Computed values

According to r2SCAN ΔSCF on r2SCAN+rVV10 geometries, a Zr atom (bonded to 4 N, and to N of the surface) of intact adsorbed Zr(NMe2)4 on clean TiN(100) surface (coverage = 0.86/nm2) (remark: its lab check passed, but had no case like this; its calibration, in a metal, may not carry over; less sure for a transition metal in a compound) has an E_B(Zr 3d5/2) (E_F = 0, calibrated to one experimental line) of 180.46 eV.
According to RPBE//rev-vdW-DF2, the reaction H2* → 2 H* on Ni-terminated δ-Ni2Si(100) (axes b < a < c) has an activation energy from the adsorbed reactant of 0.48 eV and an E_a,app (from the gas-phase reactant) of 0.10 eV.
At the rev-vdW-DF2//r2SCAN+rVV10 level, the reaction O-H* + O-SiH(NMe2)2* → (O)2SiH(NMe2)* + HNMe2 (later ligand exchange; following O-H* + SiH(NMe2)3 → O-SiH(NMe2)2* + HNMe2; the grafted Si is bonded to one O of the surface) on amorphous InGaZnO4 with 6.9 OH per nm² (1.16 nm² cell) (remark: r2SCAN+rVV10 missed its lab check on barriers; may be largely strain; one patch of a glass that a learned potential made) shows an activation energy of 1.20 eV, a reverse activation energy from the adsorbed products of 0.65 eV and a max(E_j − E_i) over all states i and later states j of the reaction path, including the desorbed state of 1.20 eV.
According to PBEsol on rescaled r2SCAN geometries, the Ti_Al–S_Al pair (with S off-center) in Al (No. 225) (supercell of 108 sites, pair distance 2.42 Å, ideal sites 2.82 Å apart, 4 shared host neighbours, S with 5 neighbouring Al) (remark: the same calculation in r2SCAN missed its lab check on indium's pairs in Cu and Ag; takes r2SCAN's k-mesh correction, which is too large for this functional; may include binding to the vacancy beside S; the interaction reaches far, so further shells and periodic images may matter) has a binding energy (positive for attraction) of 0.214 eV.
At the r2SCAN-D4//PBE0-D3(BJ) level, the gas-phase reaction PCl2(NHMe) → PCl2 + NHMe (remark: not checked against measurements) shows a bond dissociation enthalpy at 298 K of 297.1 kJ/mol.
According to TASK on r2SCAN geometries, 3C-SiC (space group F-43m) doped with 3.0×10²¹ cm⁻³ In occupying 6.25% of the Si sites (periodic charge-neutral doping, pristine r2SCAN lattice constants, SOC not included) (remark: not checked against measurements) has a host-core-aligned shift of the valence band maximum (VBM) with doping of 0.262 eV, an unfolded weight at the valence band edge E_v of 69 %, a proportion of the VBM wavefunction residing on In of 9.5 %, a ΔE_CBM (doped minus undoped, host cores aligned) of 0.226 eV, a spectral weight retained by the conduction band edge of 93 % and a projection of the CBM state onto In of 6.5 %.
At the ωB97M-V//ωB97X-D3(BJ) level, the TiF3 + SiH3F abstraction channel of the gas-phase TiF4 + SiH3 reaction shows an Eckart tunnelling factor κ at 100 °C for the highest TS of 1, an Eckart tunnelling factor κ at 200 °C for the highest TS of 1, an Eckart tunnelling factor κ at 300 °C for the highest TS of 1 and an Eckart tunnelling factor κ at 400 °C for the highest TS of 1.
According to LDA, lanthanum-doped ZrO2 in the polar Pca2_1 phase, La on 6.25% of cation sites with compensating V_O on 1.56% of O sites ((111) thin film under +2% epitaxial strain, equal biaxial, one Zr30La2O63 SQS supercell, single-domain, Cartesian 1 along the longest lattice vector of the polar cell, 3 along +P with fluorite as the zero of polarization) (remark: not checked against measurements) has an e33 piezoelectric coefficient of -1.70 C/m2, an e31 piezoelectric coefficient of -1.79 C/m2, an e32 piezoelectric coefficient of -2.04 C/m2, an e15 piezoelectric coefficient of -0.24 C/m2 and an e24 piezoelectric coefficient of 0.79 C/m2.
According to r2SCAN-D4//ωB97X-D3(BJ), the gas-phase dissociative electron attachment e⁻ + NEtMe2 → NMe2⁻ + C2H5 (parent molecule: ethyldimethylamine) (remark: not checked against measurements) has a thermochemical reaction threshold ΔE(0 K) of 2.45 eV.
According to transition-state theory on r2SCAN+rVV10, TaCl5 adsorbed on a full inhibitor layer of aniline (bound by aniline → C6H6N* + ½ H2; 1.9 per nm²) on Ru(0001) (clean surface) (in-plane cell area 1.57 nm²) (remark: not checked against measurements; the inhibitors move aside, over an unknown barrier; with estimated vibrations) has a molecular desorption activation energy from the local Arrhenius slope at 400 °C of 2.60 eV, a log10 of the attempt frequency for molecular desorption in s⁻¹ at 400 °C of 18.0, a lg(k_des/s⁻¹), molecular desorption, T = 250 °C of -7.1, a lg(k_des/s⁻¹), molecular desorption, T = 400 °C of -1.5 and a lg(k_des/s⁻¹), molecular desorption, T = 550 °C of 2.1.
At the scalar-relativistic ωB97M-V level, the isolated neutral Be–Cr diatomic system (energies in the center-of-mass system, collision at zero impact parameter, lowest state found) (remark: not checked against measurements) shows a minimum internuclear distance at a collision energy of 1 eV of 1.768 Å, a minimum internuclear distance at a collision energy of 3 eV of 1.548 Å, a minimum internuclear distance at a collision energy of 10 eV of 1.169 Å, a minimum internuclear distance at a collision energy of 30 eV of 0.898 Å, a minimum internuclear distance at a collision energy of 100 eV of 0.668 Å and a minimum internuclear distance at a collision energy of 300 eV of 0.4618 Å.
At the r2SCAN+rVV10//rev-vdW-DF2 level, decomposition of adsorbed CH2CNCH2 to adsorbed CH2CN and adsorbed CH2 on the Cu(111) surface (remark: not checked against measurements) shows a reaction energy with each species adsorbed separately of 0.47 eV.
At the rev-vdW-DF2//r2SCAN+rVV10 level, the removal of one surface atom as AlCl3(g) on initially bare amorphous Al2O3 surface at an adsorbed HCl coverage of 14.4 nm⁻² (1.11 nm² slab cell) (remark: not checked against measurements; a rebuilt layer, which a real surface needn't reach; an upper bound; one patch of a glass that a learned potential made) shows a removal energy at the easiest site found, with any ligands taken from the surface of 1.53 eV.
According to transition-state theory on rev-vdW-DF2//r2SCAN+rVV10, the reaction MoOCl3* + H2 → MoHCl3(OH)* on a-SiO2 (4.1 OH/nm²) bearing O-MoOCl3* from O-H* + MoOCl4 → O-MoOCl3* + HCl (1.45 nm² supercell, gas pressure 10 Pa) (remark: not checked against measurements; one patch of a glass that a learned potential made; the product can fall back, so it assumes a further step that takes 1 s; the slab has a lower form; with estimated vibrations) has a log₁₀ of the net reaction rate per surface site (s⁻¹) at 150 °C, side reactions ignored of -25.2, a log₁₀ of the net reaction rate per surface site (s⁻¹) at 250 °C, side reactions ignored of -22.5, a log₁₀ of the net reaction rate per surface site (s⁻¹) at 350 °C, side reactions ignored of -20.8 and a log₁₀ of the net reaction rate per surface site (s⁻¹) at 450 °C, side reactions ignored of -19.5.
According to r2SCAN+rVV10//rev-vdW-DF2, the surface reaction SiClF3_ads → SiClF2_ads + F_ads on NiSi(010) terminated by both Ni and Si atoms (axis convention b < a < c) (remark: the same calculation in rev-vdW-DF2 missed its lab check) has an activation energy from the adsorbed reactant of 0.73 eV and an E_a,app (from the gas-phase reactant) of 0.41 eV.
At the HSE06 level, V_O defect in a stack of a-SiO2 sandwiched between Pt(111) electrodes (within the amorphous SiO2 layer, d = 3.8 Å from the electrode's outermost plane, interface 1, 2 Si neighbours, 9.9×10¹³ cm^-2) (remark: one site in one model; run without spin) shows a Bader charge transfer from defect to electrode, in electrons gained by the electrode of 0.00 and a shortest distance across the vacancy, Si-Si of 2.40 Å.
According to LAK on r2SCAN geometries, an O atom (bonded to 1 Ga and 2 Zn at 1.84 to 1.92 Å) in amorphous In-Ga-Zn oxide (In:Ga:Zn = 1:1:2) (defect-free, quenched sample 5) (remark: such values missed their lab check; a learned potential made the glass) has a C_Q(¹⁷O) of 5.01 MHz.
According to transition-state theory on r2SCAN+rVV10, a single Mo adatom on Cu-substituted Ta(110) (Cu in 1/4 of the top layer) (remark: not checked against measurements; the added element's arrangement is assumed; the prefactor is assumed, and may be tenfold off) has a Γ_ex per path for adatom exchange with a surface atom at 25 °C of 740 s⁻¹, a Γ_ex per path for adatom exchange with a surface atom at 100 °C of 70000 s⁻¹, a Γ_ex per path for adatom exchange with a surface atom at 250 °C of 1.3e+07 s⁻¹ and a Γ_ex per path for adatom exchange with a surface atom at 400 °C of 2.3e+08 s⁻¹.
At the RPBE level, the vacancy-mediated Hf self-diffusion jump in HfSi (No. 62) (3.33 Å hop along (-0.35, 0.5, 0.25) in fractional coordinates) (remark: not checked against measurements) shows a forward hop barrier of 3.17 eV.
According to r2SCAN+rVV10, AlN(0001), with NH2 on three in four of the top Al atoms and NH3 on the rest, after replacing 9.0 NH2 per nm² by Br (1.00 nm² cell) (remark: a rebuilt layer, which a real surface needn't reach; the polar slab has an unscreened field) has an initial mean Bader charge on lifted surface Al with 4 bonds to added Br of 2.50 e and a mean net Bader charge after modification, lifted surface Al atoms bonded to 4 added Br atoms of 2.37 e.
According to a collision-limit estimate on CCSD(T)//PBE0-D3(BJ), the gas-phase reaction Li(dmamp) → Li + dmamp (dmamp: 1-dimethylamino-2-methyl-2-propoxo) (remark: not checked against measurements; the program warned about an electronic state) has a log10(k∞,max/s⁻¹) at 200 °C of -30.0, a log10(k∞,max/s⁻¹) at 300 °C of -21.7 and a log10(k∞,max/s⁻¹) at 400 °C of -16.0.
According to r2SCAN molecular dynamics, a primary knock-on silicon atom in GeSi (No. 216) (PKA bonded to 4 Ge, 144-atom supercell, T = 0 K, recoil about 3° off [110] and 38° from the direction to a bonded neighbor, impact parameter 0.2 Å with the Si atom 3.9 Å ahead) has a largest single-atom E_kin excluding the struck atom, following a recoil of 6.91 eV of 1.6 eV, a largest single-atom E_kin excluding the struck atom, following a recoil of 8.29 eV of 1.6 eV, a largest single-atom E_kin excluding the struck atom, following a recoil of 9.95 eV of 1.8 eV, a largest single-atom E_kin excluding the struck atom, following a recoil of 11.9 eV of 2.5 eV, a largest single-atom E_kin excluding the struck atom, following a recoil of 14.3 eV of 1.9 eV and a largest single-atom E_kin excluding the struck atom, following a recoil of 17.2 eV of 2.2 eV.
According to rev-vdW-DF2 with spin-orbit coupling, a stack of MoS2, WS2 and MoS2 (bottom to top) in AbA BaB AbA stacking (sites lettered from the bottom, anions in capitals, strained to a common lattice) (remark: not checked against measurements) has a vacuum-aligned VBM at Γ (upper-side vacuum) of -5.520 eV, a wavefunction weight on layer 1 from the bottom at the valence band edge E_v of 18 %, a wavefunction weight on layer 2 from the bottom at the valence band edge E_v of 64 %, a wavefunction weight on layer 3 from the bottom at the valence band edge E_v of 18 %, a conduction band edge at a fraction 0.53 of the path from Γ to K with respect to the vacuum level above the slab of -4.484 eV and a layer-projected weight of the conduction band minimum (CBM) on layer 1 from the bottom of 29 %.
According to PBEsol + Boltzmann transport with a constant mean free path, MoNi4 (I4/m) (r2SCAN structure) (remark: the same calculation in r2SCAN missed its lab check) has an apparent carrier conc. n_Hall at 295 K (from magnitude of avg. R_H) of 7.31 ×10²² cm⁻³ and a μ_H(295 K) per nm of mean free path of 0.801 cm²/Vs.
At the DD-r2SCAN level, a P atom occupying an O lattice site in m-HfO2 (3-coordinate O site, mean O–Hf bond length 2.08 Å, spin-only moments 0 μB (charge +1) and 1 μB (charge 0)) (remark: it has rearranged away from the named sites; a lower electronic state was found; one charge is never the lowest (negative U); such values missed their lab check) shows a reorganisation energy λ for q = +1, starting at the q = 0 equilibrium geometry of 2.27 eV, a S_HR in charge state +1, from the geometry of charge state 0 of 48, an effective phonon energy at charge +1, +1/0 configuration coordinate of 45 meV, a reorganisation energy λ for q = 0, starting at the q = +1 equilibrium geometry of 1.91 eV, a S_HR in charge state 0, from the geometry of charge state +1 of 71 and an effective phonon energy at charge 0, +1/0 configuration coordinate of 24 meV.
At the RPBE + defect scattering theory level, off-center Cl on the Al site in Al3Zr (No. 221) (remark: not checked against measurements) shows a Δρ_0/c in the dilute limit of 16.0 μΩ cm per at.%.
At the CCSD(T)//ωB97X-D3(BJ) level, the electron-attachment-induced fragmentation of vapor-phase MoCl5 into MoCl4⁻ and neutral Cl (remark: not checked against measurements; a large triples correction) shows a thermochemical reaction threshold ΔE(0 K) of -0.98 eV.
According to PBE0-D3(BJ)//ωB97X-D3(BJ), the reaction SnH(NH2)(g) + e⁻ → SnH⁺(g) + NH2(g) + 2e⁻ (remark: not checked against measurements) has a thermochemical reaction threshold ΔE(0 K) of 10.46 eV.
According to r2SCAN+rVV10, the reaction GeH3* → GeH2* + H* (decomposition of an adsorbed fragment; the group's H moves to a surface Si atom that is three or more bonds from its site, and its Ge atom bonds to a surface Si atom that is bonded to its site) at the two atoms of one dimer (Si-GeH3 and Si-H) on otherwise clean 2×1-reconstructed Si(001) under an in-plane strain of −1.5% (in-plane supercell area 2.29 nm²) (remark: a bare dimer is flat rather than buckled in some state; other bonds change too; the path was followed in a higher electronic state) has a ZPE(final state) − ZPE(initial state) of 0.01 eV.
According to r2SCAN+rVV10, the reaction Si-C + H2S → Si-SH + H-C of one molecule with one Si-C bond in amorphous hydrogenated silicon carbonitride (a-SiCN:H) containing 39 at.% hydrogen (Si36N22C28H54 model) (at a typical Si–C linkage of 1.84 Å, target Si bonded to 2 N and 2 C, leaving C to 2 H and 2 Si, with Si–C–X angles of 106°, 113° and 114°) (remark: barely checked against measurements; the glass is a bond-switching model; probably about 0.2 eV too low, to judge by coupled cluster on molecules) has a transition-state energy relative to the gas-phase molecule and pristine glass of 2.04 eV and a reaction barrier measured from the molecule's most stable state beside the bond of 1.33 eV.
At the r²SCAN level, Ag segregated at the Σ9 (114)[1-10] symmetric tilt grain boundary in bcc Mo (Mo substitutional site, 1.5 Å off the boundary plane, 1 solute/0.84 nm²) (remark: this method missed its lab check) shows a solute segregation energy, referenced to a substitutional site in bulk Mo (negative values favour segregation) of -0.48 eV.
According to RPBE//rev-vdW-DF2, the elementary step cyclo[C(CH2CH3)(SiH2)CHCHCHCH]_ads → cyclo[C(CH2CH3)(SiH)CHCHCHCH]_ads + H_ads at the Si-terminated CoSi2(111) surface (remark: the top lies below the separated reactants or products) has an activation energy from the adsorbed reactant of -0.10 eV.